Calculated properties

compound & space group & functional & ΔH$_{f}$ [eV/atom] \\
\hline
tetragonal KMgBi & P4/nmm & DFT (PBEsol) & -0.50 \\
tetragonal CoNiSi$_{4}$ & P4/mmm & DFT (PBEsol) & -0.56 \\
W2AlN & P63/mmc & r2SCAN meta-GGA & -0.06 \\
rhombohedral Sr$_{3}$Ga$_{3}$SiGe$_{2}$H$_{3}$ & R3 & PET-OMAD-S (machine-learned potential) & -0.51 \\